DFT results

ZnMg2As2 [P3m1] | an optimally tuned hybrid (PBE-based) | tuned share of exact exchange at short range 27.5 % | spread of the Wannier function that it's tuned on 3.49 Å²
ZnIn2SnP4 [I-42m] | an optimally tuned hybrid (PBE-based) | tuned share of exact exchange at short range 22.0 % | spread of the Wannier function that it's tuned on 3.44 Å²
Ag2ZnSnS4 [I-4] | an optimally tuned hybrid (PBE-based) | tuned share of exact exchange at short range 27.2 % | spread of the Wannier function that it's tuned on 2.19 Å²
MgSnAsP [I212121] | an optimally tuned hybrid (PBE-based) | tuned share of exact exchange at short range 27.4 % | spread of the Wannier function that it's tuned on 3.06 Å²
Zn2CdMg2Te5 [C2] | an optimally tuned hybrid (PBE-based) | tuned share of exact exchange at short range 38.4 % | spread of the Wannier function that it's tuned on 3.01 Å²
Hg2MgSe3 [Imm2] | an optimally tuned hybrid (PBE-based) | tuned share of exact exchange at short range 28.2 % | spread of the Wannier function that it's tuned on 3.67 Å²
GaMg2AgS4 [Pmn21] | an optimally tuned hybrid (PBE-based) | tuned share of exact exchange at short range 34.1 % | spread of the Wannier function that it's tuned on 2.13 Å²